Crystal	Symmetry	System	Functional	Remark	Formation energy relative to the O_i–V_Al pair, vacancy on the 2an Al site [eV]
Os2Al3 intermetallic	I4/mmm, No. 139	O at a vacancy of Os near Os on Al's site, replacing one 2a Al atom	RPBE	not checked against measurements; it's magnetic in only some functionals	-2.56